{"formula": "Nb8Mn3Fe5", "sg": "Pm-3m", "xc": "SevenNet-l3i5 (machine-learned potential)", "formation energy [eV/atom]": -0.1}
{"formula": "RuNi2Cu", "sg": "#160", "case": "(11-20) face, 7.7 Å thick", "xc": "BLYP", "remark": "doubtful", "work function [eV]": 3.9}
{"formula": "Pt2Pd3Cu", "sg": "#123", "xc": "r²SCAN", "volume [Å³/atom]": 14}
{"formula": "Mn2Fe5", "sg": "P-1", "case": "(001) surface, 12.3 Å film", "xc": "HSE06", "work function [eV]": 3.8}
{"formula": "Rh3CuGa4", "sg": "#123", "xc": "PBEsol", "volume [Å³/atom]": 13}
{"formula": "PdPtSn", "sg": "#189", "xc": "r²SCAN", "remark": "doubtful", "density of states within about 0.4 eV of the Fermi level [states/eV per atom]": 0.266}
{"formula": "IrPt5Pd4Si5", "sg": "#5", "case": "long dopant–dopant distance", "xc": "HSE06", "remark": "doubtful: it includes the strain energy of another functional's geometry", "interaction energy of the pair (negative for attraction) [eV]": -0.252}
{"formula": "delta-hafnium mononitride", "xc": "PBEsol", "density of states within about 0.4 eV of the Fermi level [states/eV per atom]": 0.291}
{"formula": "double perovskite In2MnNiO6", "case": "(010) face, 10.6 Å thick", "xc": "HSEsol", "ionization potential [eV]": 7.3}
{"formula": "1T-platinum diselenide", "sg": "#164", "case": "Mg dopant on a Pt site, with 16.7% magnesium", "xc": "GFN1-xTB (tight binding)", "density of states within about 0.4 eV of the Fermi level [states/eV per atom]": 0.497}
{"formula": "Sr3Rh8B6", "sg": "#69", "case": "neutral vacant Rh site (site 2 of 3), simulation box of 34 atoms", "xc": "PBEsol", "density of states within about 0.4 eV of the Fermi level [states/eV per atom]": 0.271}
{"formula": "BaSrPt2Al3", "sg": "Cm", "xc": "LDA", "calculated band gap [eV]": 0.0}
{"formula": "Cd8S7Se", "sg": "#25", "case": "neutral vacant Cd site (site 5 of 6), 32-atom supercell, elemental reference states", "xc": "optB88-vdW", "remark": "doubtful: it includes the strain energy of another functional's geometry", "formation energy [eV]": 3.4}
{"formula": "VZn7", "sg": "#225", "case": "Cr dopant on a vanadium site, 1 of 4 replaced", "xc": "r²SCAN", "remark": "doubtful", "lattice constant a [Å]": 7.686, "mean distance from the doped site to its 12 nearest neighbours [Å]": 2.714}
{"formula": "TaPd7", "sg": "#12", "xc": "HSE06", "density of states within about 0.4 eV of the Fermi level [states/eV per atom]": 0.311}
{"formula": "Fe3C", "sg": "P6322", "case": "neutral B interstitial, 24-atom cell", "xc": "r²SCAN", "density of states within about 0.4 eV of the Fermi level [states/eV per atom]": 0.559, "spin polarisation near the Fermi level [%]": -49.33, "net spin moment of the cell [μB]": 40.34, "largest spin moment on one atom [μB]": 2.501}